We ran r²SCAN+rVV10 on CsFe(CN)3(100) [No. 225] (spin-unpolarized) (remark: may be polar) and found that its surface energy per unit area is 0.70 J/m2.